First-principles data

H + Ca system (two neutral atoms in free space), ΔE = E_pair − ΣE_atom, lowest electronic state identified
functional: scalar-relativistic r2SCAN
remark: not checked against measurements
energy relative to the separated atoms at R = 0.25 Å: 351.1 eV
energy relative to the separated atoms at R = 0.3 Å: 247.5 eV
energy relative to the separated atoms at R = 0.35 Å: 178.1 eV
energy relative to the separated atoms at R = 0.4 Å: 129.9 eV
energy relative to the separated atoms at R = 0.45 Å: 96.02 eV
energy relative to the separated atoms at R = 0.5 Å: 71.90 eV

Kr + Sn system (two neutral atoms in free space), ΔE = E_pair − ΣE_atom, lowest electronic state identified
functional: scalar-relativistic MP2
remark: not checked against measurements
energy relative to the separated atoms at R = 2.6 Å: 0.494 eV
energy relative to the separated atoms at R = 2.8 Å: 0.163 eV
energy relative to the separated atoms at R = 3 Å: 0.013 eV
energy relative to the separated atoms at R = 3.25 Å: -0.055 eV

Xe + Hf system (two neutral atoms in free space), ΔE = E_pair − ΣE_atom, lowest electronic state identified
functional: scalar-relativistic Hartree-Fock
remark: not checked against measurements; lacks spin-orbit coupling, which matters here
energy relative to the separated atoms at R = 1.2 Å: 145.9 eV
energy relative to the separated atoms at R = 1.3 Å: 101.6 eV
energy relative to the separated atoms at R = 1.4 Å: 71.46 eV
energy relative to the separated atoms at R = 1.5 Å: 50.81 eV
energy relative to the separated atoms at R = 1.6 Å: 36.48 eV
energy relative to the separated atoms at R = 1.8 Å: 19.09 eV

Nb + Sn system (two neutral atoms in free space), ΔE = E_pair − ΣE_atom, lowest electronic state identified
functional: scalar-relativistic ωB97M-V
remark: not checked against measurements
energy relative to the separated atoms at R = 0.8 Å: 593.6 eV
energy relative to the separated atoms at R = 0.9 Å: 365.8 eV
energy relative to the separated atoms at R = 1 Å: 235.4 eV
energy relative to the separated atoms at R = 1.1 Å: 155.9 eV
energy relative to the separated atoms at R = 1.2 Å: 104.6 eV
energy relative to the separated atoms at R = 1.3 Å: 70.36 eV

S + In system (two neutral atoms in free space), ΔE = E_pair − ΣE_atom, lowest electronic state identified
functional: scalar-relativistic CCSD(T)
remark: not checked against measurements
energy relative to the separated atoms at R = 0.25 Å: 8335.7 eV
energy relative to the separated atoms at R = 0.3 Å: 5563.8 eV
energy relative to the separated atoms at R = 0.35 Å: 3840.0 eV
energy relative to the separated atoms at R = 0.4 Å: 2689.8 eV
energy relative to the separated atoms at R = 0.5 Å: 1436.8 eV
energy relative to the separated atoms at R = 0.6 Å: 843.9 eV

C + Pt system (two neutral atoms in free space), ΔE = E_pair − ΣE_atom, lowest electronic state identified
functional: scalar-relativistic Hartree-Fock
remark: not checked against measurements
energy relative to the separated atoms at R = 0.5 Å: 724.8 eV
energy relative to the separated atoms at R = 0.6 Å: 406.3 eV
energy relative to the separated atoms at R = 0.7 Å: 229.4 eV

C + Ag system (two neutral atoms in free space), ΔE = E_pair − ΣE_atom, lowest electronic state identified
functional: scalar-relativistic ωB97M-V
remark: not checked against measurements
energy relative to the separated atoms at R = 1 Å: 37.59 eV
energy relative to the separated atoms at R = 1.1 Å: 22.68 eV
energy relative to the separated atoms at R = 1.2 Å: 13.51 eV
energy relative to the separated atoms at R = 1.3 Å: 7.685 eV
energy relative to the separated atoms at R = 1.4 Å: 3.993 eV
energy relative to the separated atoms at R = 1.5 Å: 1.650 eV

an isolated pair of neutral Ca and Cs atoms, lowest electronic state found, relative to the separate atoms
functional: scalar-relativistic Hartree-Fock
remark: not checked against measurements
energy relative to the separated atoms at R = 2 Å: 10.81 eV
energy relative to the separated atoms at R = 2.2 Å: 6.757 eV
energy relative to the separated atoms at R = 2.4 Å: 4.359 eV
energy relative to the separated atoms at R = 2.6 Å: 2.967 eV
energy relative to the separated atoms at R = 2.8 Å: 2.105 eV
energy relative to the separated atoms at R = 3 Å: 1.528 eV

an isolated pair of neutral Co and Se atoms, lowest electronic state found, relative to the separate atoms
functional: scalar-relativistic r2SCAN
remark: not checked against measurements; r2SCAN's free Co atom has a configuration that isn't the lowest in CCSD(T)
energy relative to the separated atoms at R = 1.5 Å: 5.462 eV
energy relative to the separated atoms at R = 1.6 Å: 1.520 eV
energy relative to the separated atoms at R = 1.8 Å: -2.380 eV
energy relative to the separated atoms at R = 2 Å: -3.522 eV

an isolated pair of neutral Al and Xe atoms, lowest electronic state found, relative to the separate atoms
functional: scalar-relativistic PBE0
remark: not checked against measurements
energy relative to the separated atoms at R = 0.25 Å: 7472.7 eV
energy relative to the separated atoms at R = 0.3 Å: 4985.0 eV
energy relative to the separated atoms at R = 0.35 Å: 3450.5 eV
energy relative to the separated atoms at R = 0.4 Å: 2434.4 eV
energy relative to the separated atoms at R = 0.45 Å: 1767.2 eV
energy relative to the separated atoms at R = 0.5 Å: 1317.9 eV

Kr + Re system (two neutral atoms in free space), ΔE = E_pair − ΣE_atom, lowest electronic state identified
functional: scalar-relativistic r2SCAN
remark: not checked against measurements; lacks spin-orbit coupling, which matters here
energy relative to the separated atoms at R = 1.8 Å: 8.845 eV
energy relative to the separated atoms at R = 2 Å: 4.458 eV
energy relative to the separated atoms at R = 2.2 Å: 2.250 eV
energy relative to the separated atoms at R = 2.4 Å: 1.209 eV
energy relative to the separated atoms at R = 2.6 Å: 0.685 eV
energy relative to the separated atoms at R = 2.8 Å: 0.400 eV

He + Al system (two neutral atoms in free space), ΔE = E_pair − ΣE_atom, lowest electronic state identified
functional: scalar-relativistic MP2
remark: not checked against measurements
energy relative to the separated atoms at R = 1.2 Å: 4.549 eV
energy relative to the separated atoms at R = 1.3 Å: 3.204 eV
energy relative to the separated atoms at R = 1.4 Å: 2.339 eV
energy relative to the separated atoms at R = 1.5 Å: 1.762 eV
energy relative to the separated atoms at R = 1.6 Å: 1.357 eV
energy relative to the separated atoms at R = 1.8 Å: 0.829 eV

B + Bi system (two neutral atoms in free space), ΔE = E_pair − ΣE_atom, lowest electronic state identified
functional: scalar-relativistic CCSD(T)
remark: not checked against measurements
energy relative to the separated atoms at R = 0.3 Å: 2731.0 eV
energy relative to the separated atoms at R = 0.35 Å: 1861.6 eV
energy relative to the separated atoms at R = 0.4 Å: 1312.7 eV
energy relative to the separated atoms at R = 0.45 Å: 955.2 eV
energy relative to the separated atoms at R = 0.5 Å: 711.0 eV
energy relative to the separated atoms at R = 0.6 Å: 408.1 eV

Mg + In system (two neutral atoms in free space), ΔE = E_pair − ΣE_atom, lowest electronic state identified
functional: scalar-relativistic ωB97M-V
remark: not checked against measurements
energy relative to the separated atoms at R = 1.1 Å: 67.12 eV
energy relative to the separated atoms at R = 1.2 Å: 44.39 eV
energy relative to the separated atoms at R = 1.3 Å: 30.22 eV
energy relative to the separated atoms at R = 1.4 Å: 21.13 eV
energy relative to the separated atoms at R = 1.5 Å: 15.09 eV
energy relative to the separated atoms at R = 1.6 Å: 10.97 eV

Sr + Sb system (two neutral atoms in free space), ΔE = E_pair − ΣE_atom, lowest electronic state identified
functional: scalar-relativistic PBE0
remark: not checked against measurements
energy relative to the separated atoms at R = 0.7 Å: 979.7 eV
energy relative to the separated atoms at R = 0.8 Å: 591.9 eV
energy relative to the separated atoms at R = 0.9 Å: 369.7 eV
energy relative to the separated atoms at R = 1 Å: 241.0 eV
energy relative to the separated atoms at R = 1.1 Å: 162.6 eV
energy relative to the separated atoms at R = 1.2 Å: 111.9 eV

Ga + Sb system (two neutral atoms in free space), ΔE = E_pair − ΣE_atom, lowest electronic state identified
functional: scalar-relativistic r2SCAN
remark: not checked against measurements
energy relative to the separated atoms at R = 0.7 Å: 750.7 eV
energy relative to the separated atoms at R = 0.8 Å: 459.8 eV
energy relative to the separated atoms at R = 0.9 Å: 280.0 eV
energy relative to the separated atoms at R = 1 Å: 170.9 eV
energy relative to the separated atoms at R = 1.1 Å: 105.9 eV
energy relative to the separated atoms at R = 1.2 Å: 66.83 eV

Ru + Cs system (two neutral atoms in free space), ΔE = E_pair − ΣE_atom, lowest electronic state identified
functional: scalar-relativistic r2SCAN
remark: not checked against measurements
energy relative to the separated atoms at R = 1.4 Å: 46.19 eV
energy relative to the separated atoms at R = 1.5 Å: 29.35 eV
energy relative to the separated atoms at R = 1.6 Å: 18.08 eV
energy relative to the separated atoms at R = 1.8 Å: 5.986 eV
energy relative to the separated atoms at R = 2 Å: 1.170 eV
energy relative to the separated atoms at R = 2.2 Å: -0.374 eV

Mg + As system (two neutral atoms in free space), ΔE = E_pair − ΣE_atom, lowest electronic state identified
functional: scalar-relativistic Hartree-Fock
remark: not checked against measurements
energy relative to the separated atoms at R = 1.1 Å: 45.88 eV
energy relative to the separated atoms at R = 1.2 Å: 32.34 eV
energy relative to the separated atoms at R = 1.3 Å: 23.37 eV
energy relative to the separated atoms at R = 1.4 Å: 17.14 eV
energy relative to the separated atoms at R = 1.5 Å: 12.68 eV
energy relative to the separated atoms at R = 1.6 Å: 9.296 eV

an isolated pair of neutral Y and W atoms, lowest electronic state found, relative to the separate atoms
functional: scalar-relativistic LDA
remark: not checked against measurements
energy relative to the separated atoms at R = 0.8 Å: 588.0 eV
energy relative to the separated atoms at R = 0.9 Å: 356.7 eV
energy relative to the separated atoms at R = 1 Å: 218.1 eV

an isolated pair of neutral C and Sb atoms, lowest electronic state found, relative to the separate atoms
functional: scalar-relativistic r2SCAN
remark: not checked against measurements
energy relative to the separated atoms at R = 1.1 Å: 34.41 eV
energy relative to the separated atoms at R = 1.2 Å: 20.31 eV
energy relative to the separated atoms at R = 1.3 Å: 10.82 eV
energy relative to the separated atoms at R = 1.4 Å: 4.605 eV
energy relative to the separated atoms at R = 1.5 Å: 0.702 eV
energy relative to the separated atoms at R = 1.6 Å: -1.609 eV

S + Sr system (two neutral atoms in free space), ΔE = E_pair − ΣE_atom, lowest electronic state identified
functional: scalar-relativistic LDA
remark: not checked against measurements
energy relative to the separated atoms at R = 0.5 Å: 1184.7 eV
energy relative to the separated atoms at R = 0.6 Å: 670.0 eV
energy relative to the separated atoms at R = 0.7 Å: 415.6 eV
energy relative to the separated atoms at R = 0.8 Å: 272.6 eV
energy relative to the separated atoms at R = 0.9 Å: 181.5 eV
energy relative to the separated atoms at R = 1 Å: 120.1 eV

Be + Mg system (two neutral atoms in free space), ΔE = E_pair − ΣE_atom, lowest electronic state identified
functional: scalar-relativistic MP2
remark: not checked against measurements
energy relative to the separated atoms at R = 0.05 Å: 9945.6 eV
energy relative to the separated atoms at R = 0.07 Å: 6378.9 eV
energy relative to the separated atoms at R = 0.1 Å: 3827.4 eV
energy relative to the separated atoms at R = 0.125 Å: 2697.9 eV
energy relative to the separated atoms at R = 0.15 Å: 1986.7 eV
energy relative to the separated atoms at R = 0.2 Å: 1185.9 eV

Sc + La system (two neutral atoms in free space), ΔE = E_pair − ΣE_atom, lowest electronic state identified
functional: scalar-relativistic r2SCAN
remark: not checked against measurements
energy relative to the separated atoms at R = 0.7 Å: 617.9 eV
energy relative to the separated atoms at R = 0.8 Å: 389.1 eV
energy relative to the separated atoms at R = 0.9 Å: 255.9 eV

Fe + Zr system (two neutral atoms in free space), ΔE = E_pair − ΣE_atom, lowest electronic state identified
functional: scalar-relativistic Hartree-Fock
remark: not checked against measurements
energy relative to the separated atoms at R = 1.2 Å: 39.00 eV
energy relative to the separated atoms at R = 1.3 Å: 25.30 eV
energy relative to the separated atoms at R = 1.4 Å: 17.12 eV
energy relative to the separated atoms at R = 1.5 Å: 12.07 eV
energy relative to the separated atoms at R = 1.6 Å: 8.863 eV
energy relative to the separated atoms at R = 1.8 Å: 5.093 eV